Calculated properties

C₆H₁₂P₂O₈ [P1̄] | DD-r2SCANH | computed band gap: 4.92 eV